Simulation summary

compound & space group & system & functional & remark & result \\
\hline
4H-SiC & - & pair made of chlorine incorporated on the carbon sublattice and a silicon vacancy, 4H polytype, charge +2, spin 3/2, on the hexagonal site of Si and the quasi-cubic site of C, about Cs symmetry, nucleus: Si with 4 C at 1.85 to 1.90 Å, 1.85 Å from the atom with the most spin, mean of 2 alike & DFT-HSE06 & a state with opposed spins is lower; the ground state is unsure; the isotropic part lacks core polarization & isotropic ²⁹Si hyperfine parameter A$_{iso}$ 11.1 MHz; A$_{dip}$(²⁹Si) (A∥ = A$_{iso}$ + 2A_dip) -0.13 MHz \\
vacant O site near the interface of SiO$_2$ on 4H-SiC (0001) and (000-1) & - & 5.2 Å into the amorphous SiO2 from interface 1, the Si face, (0001), of 4H-SiC against SiO2, total charge 0, reaction: Si-Si + H2O → Si-OH + H-Si & DFT-r2SCAN & one path at one site in one model; not checked against measurements & E$_a$ (forward) 1.25 eV; reverse activation energy 3.22 eV; ΔE = E$_{final}$ − E$_{initial}$ -1.97 eV \\
hydroxylated monoclinic ZrO2(-111), with 4.5 bridging OH per nm² & - & (cyclopentadienyl)trimethoxohafnium adsorbed, 1.33 nm² cell & r2SCAN+rVV10 & includes a rearrangement of the surface & shortest distance from the molecule's O to the surface's Zr 2.21 angstrom; shortest distance from the molecule's Hf to the surface's O 2.19 angstrom; shortest distance from the molecule's O to the surface's H 1.53 angstrom; percentage elongation of the most stretched Hf-O bond of the adsorbate 9 %; Q$_{Bader}$(adsorbate) 0.01 e \\
clean Ru(0001) & - & reaction [C5H9O2]* + Hf(NMe2)4 → NMe2* + [C5H9O2]Hf(NMe2)3* (Hf(NMe2)4 = tetrakis(dimethylamido)hafnium) at a full inhibitor layer of pivalic acid (bound by tBuCOOH → C5H9O2* + ½ H2; 3.8 per nm²), 1.57 nm² cell & r2SCAN+rVV10 & - & transition-state Hf–O distance (reacting atoms) 2.08 angstrom; transition-state Hf–N distance (reacting atoms) 3.07 angstrom; transition-state N–Ru distance (reacting atoms) 3.14 angstrom \\
otherwise hydrogen-saturated 2×1 silicon (001) surface & - & band of the Ge-Si stretch of SiH3 bonded to Ge (mixed with the motion of the slab's own bonds; one mode per cell) at the reacting site after the step SiH3Cl(g) → SiH3* + Cl* (at neighbouring atoms of two dimers in one row (bare Ge and bare Ge)), 2.4 nm² cell & rev-vdW-DF2 & the product may have lower forms & wave number (harmonic) 336 cm^-1 \\
amorphous In-Ga-Zn oxide (In:Ga:Zn = 3:2:1) & - & Ga atom (with a share of the trapped electrons; neighbours O at 1.89, 1.91 and 1.94 Å; nearest metal Zn at 2.70 Å; 1.74 Å from the defect) at an O vacancy (charge 0; the missing O was bonded to 2 In, 1 Ga and 1 Zn; nearest metals Zn at 1.7 Å, Ga at 1.7 Å, In at 2.6 Å, In at 3.0 Å and In at 3.7 Å) & LAK ΔSCF on r2SCAN geometries & not checked against measurements; a learned potential made the glass & Ga 2p XPS binding energy shift vs. the mean over Ga atoms in the defect-free film -0.73 eV \\
anatase (TiO$_2$) & - & pair made of aluminum incorporated on the titanium sublattice and a hydrogen interstitial defect, charge 0 & DFT-r2SCAN & - & O Bader charge (one atom, 2.9 Å from the defect center) -1.27 e; Ti Bader charge (one atom, 3.1 Å from the defect center) 2.31 e; q$_{Bader}$(O) averaged over 2 atoms 3.2 Å from the defect center -1.18 e; q$_{Bader}$(O) averaged over 2 atoms 3.3 Å from the defect center -1.17 e; O Bader charge (one atom, 3.5 Å from the defect center) -1.17 e; Ti Bader charge (one atom, 3.6 Å from the defect center) 2.33 e \\
N-doped amorphous In-Ga-O (one N_O, In:Ga = 1:1) & - & at an O site originally bonded to Ga at 1.85 Å, Ga at 1.88 Å, Ga at 2.04 Å, Fermi level at the conduction band minimum, against ½N2 and ½O2 & DD-PBE0 & a learned potential made the glass; not checked against measurements, and a related check on crystals missed; a single hole may be bound too weakly; one site in one model & E$_{form}$, charge state 0 4.60 eV \\
the gas-phase dissociative electron attachment e⁻ + InMe3(PMe3) → InMe2(PMe3) + CH3⁻ & - & - & PBE0-D3(BJ)//ωB97X-D3(BJ) & not checked against measurements & thermochemical threshold at 0 K 2.77 eV \\
gas-phase reaction GeHBr3 → GeBr3 + H & - & - & PBE0-D3(BJ) & - & BDE_298 297.6 kJ/mol; reaction entropy at 298 K and 1 bar 121 J/(mol K) \\
O–Cd pair (neutral atoms, isolated) & - & lowest electronic state found, the interaction energy over the bare nuclei's repulsion & scalar-relativistic r2SCAN & not checked against measurements & Coulomb screening function at an internuclear distance of 1.8 Å -0.000301; Coulomb screening function at an internuclear distance of 2 Å -0.000468 \\
missing oxygen atom in amorphous In-Ga oxide with an In-to-Ga atomic ratio of 3:1 & - & mean over sites & DD-PBE0 & a learned potential made the glass; not checked against measurements; only 10 of 32 sites gave a value; in r2SCAN it would probably ionise first at most sites; a larger cell would probably lower r2SCAN's barrier at most sites & lowest one-hop vacancy diffusion barrier, q = 0 1.96 eV \\
TaN & P$\bar{6}$m2 & unsupported 0.72-nm-thick nanosheet with (0001) faces, made, 5 atomic layers, both faces Ta-terminated, with 6.7 N atoms/nm² adsorbed in an ordered layer on the top face, 300 K, current along [11-20] & PBEsol + non-self-consistent spin-orbit coupling on rescaled r2SCAN geometries & not checked against measurements & ballistic conductance normalised to width 7.20 G₀/nm; G$_{ballistic}$/A 0.777 ×10¹⁵ S/m²; ratio of ballistic conductance per cross-sectional area to that of the bulk 40.9; conductivity ratio σ/σ$_{bulk}$ assuming equal, constant relaxation times 38.8 \\
amorphous SiCN:H dielectric whose H atomic fraction is 39% (represented by Si$_{36}$N$_{22}$C$_{28}$H$_{54}$) & - & reaction Si-N + H2 → Si-H + H-N of one molecule with one Si-N bond, at one 1.75 Å bond picked for a low transition state, with the attacked Si bonded to 2 N and 2 C, and the leaving N to 1 H and 2 Si at angles of 108° and 115° to the bond & PBE0-D3(BJ) on r2SCAN+rVV10 geometries & the same calculation in r2SCAN+rVV10 missed its lab check on reaction energies; the glass is a bond-switching model; the attacked bond doesn't fully break & net reaction energy E$_{rxn}$ (reference: molecule in vacuum and empty glass matrix, negative values favorable) 0.65 eV \\
amorphous oxide with a metal composition of In:Ga:Zn = 1:1:2 & - & In atom (bonded to 5 O; 3.77 Å from the defect) at an O vacancy (charge +2; the missing O was bonded to 1 Ga and 2 Zn; nearest metals Zn at 1.9 Å, Zn at 2.1 Å, Ga at 2.6 Å, Ga at 3.1 Å and Zn at 3.2 Å) & DFT-r2SCAN & such values missed their lab check, which had only other elements; a learned potential made the glass & C_Q(¹¹⁵In) -219 MHz; η$_Q$ 0.26 \\
gas-phase electron-impact dissociative ionization AlCl(AsH₃) + e⁻ → Cl⁺ + Al(AsH₃) + 2e⁻ & - & - & PBE0-D3(BJ)//ωB97X-D3(BJ) & not checked against measurements & thermochemical threshold at 0 K 17.87 eV \\
amorphous oxide with a metal composition of In:Ga:Zn = 3:1:2 & - & In atom (bonded to 6 O at 2.04 to 2.63 Å), defect-free, quenched sample 4 & LAK on r2SCAN geometries & such values missed their lab check, which had only other elements; a learned potential made the glass; the sign means little, as η is near 1 & C_Q(¹¹⁵In) -150 MHz \\
amorphous In-Ga-O with In:Ga = 1:5 & - & O atom (neighbours Ga at 1.82 Å (which has 3 O), In at 2.11 Å (5 O), Ga at 2.21 Å (5 O); 2.68 Å from the defect) at an O vacancy (charge +1; the missing O was bonded to 4 Ga; nearest metals Ga at 1.9 Å, Ga at 2.1 Å, Ga at 2.4 Å, Ga at 2.4 Å and Ga at 3.2 Å) & LAK on r2SCAN geometries & not checked against measurements; a learned potential made the glass; this form is never the stable one in HSE06 & ¹⁷O Fermi contact term -68.4 MHz; smallest-magnitude ¹⁷O A-tensor principal component -54.3 MHz; intermediate-magnitude principal value of the ¹⁷O hyperfine tensor -55.0 MHz; principal value of A(¹⁷O) with the largest magnitude -96.0 MHz \\
an extra Y atom in amorphous SiO2 & - & charge +1, mean over cells & HSE06 on r2SCAN geometries & the same calculation in r2SCAN missed its lab check; a learned potential made the glass; a lower path may be missing & barrier to diffuse 10 Å from its lowest-energy site 3.53 eV \\
gas-phase reaction MnCp(CO)2(PMe3) → MnCp(CO)2 + PMe3 & - & - & a collision-limit estimate on ωB97M(2)//PBE0-D3(BJ) & not checked against measurements; far from the other functionals; a ground state's spin is unsure & log₁₀ of the upper-bound high-pressure-limit rate coefficient in s⁻¹ at 200 °C -15.4; log₁₀ of the upper-bound high-pressure-limit rate coefficient in s⁻¹ at 300 °C -9.1; log₁₀ of the upper-bound high-pressure-limit rate coefficient in s⁻¹ at 400 °C -4.7 \\
IrSi & Pnma & silicon-on-iridium-site plus iridium monovacancy pair & RPBE & not checked against measurements; the perfect crystal would probably distort at 0 K; the crystal distorts easily, so it may depend on the cell; may not be converged with the cell's size & binding energy E$_b$ for Ir vacancy and Si on Ir's site (positive means attraction) 0.08 eV \\
clean Ir(111) & - & Cl atom (in Cl5W; bonded to W, and to Ir of the surface; one of 4 alike) of reacted WCl6 (split into Cl5W (on Ir) and Cl (on Ir)), coverage 0.98 per nm² & PBEsol ΔSCF on r2SCAN+rVV10 geometries & not checked against measurements; other products may be lower & Cl 2p3/2 binding energy plus the adsorbate-free surface's work function minus the 2p3/2 binding energy of Cl bonded to W in gaseous WCl$_6$ -1.66 eV \\
*CH$_3$C(O)$_2$CHC(C)O → *CH$_3$C(O)$_2$CC(C)O + *H over Mo(110) & - & - & optB88-vdW//rev-vdW-DF2 & the same calculation in rev-vdW-DF2 missed its lab check & E$_a$ from the adsorbed reactant 1.41 eV \\
gas-phase dissociative electron attachment e⁻ + GaMe2(CH2tBu) → GaMe(CH2tBu)⁻ + CH3 & - & - & PBE0-D3(BJ)//ωB97X-D3(BJ) & not checked against measurements & thermochemical threshold at 0 K 2.11 eV \\